Simulation summary

formula  symmetry  theory  result
Cl2KTl  R3m  DFT (PBEsol)  elastic stiffness coefficient c33 36.89 GPa; elastic stiffness coefficient c44 11.34 GPa; Poisson's ratio from the Hill-averaged bulk and shear moduli 0.346; isotropic aggregate VP 2.659 km s⁻¹; S-wave velocity of the polycrystalline material 1.291 km s⁻¹; Debye temperature (elastic) 137.5 K
InB4N4P  R3m  DFT (PBEsol)  elastic stiffness coefficient c33 445.4 GPa; elastic stiffness coefficient c44 124.9 GPa; Poisson's ratio from the Hill-averaged bulk and shear moduli 0.286
Br2C4Cs2N4NiPd  I4/mmm  DFT (PBEsol)  elastic stiffness coefficient c33 28.74 GPa; elastic stiffness coefficient c44 2.28 GPa; largest normal-mode wavenumber at the simulation cell's Brillouin-zone center 2215 1/cm; maximum local spin moment 1.412 μ_B; formation energy referenced to the I4/mmm phases of CsNiC2N2Br and CsPdC2N2Br -8.912 meV/atom; Poisson's ratio from the Hill-averaged bulk and shear moduli 0.341
Cu2TeBr6  R-3  rVV10  elastic stiffness coefficient c33 25.91 GPa; elastic stiffness coefficient c44 5.28 GPa; Poisson's ratio from the Hill-averaged bulk and shear moduli 0.326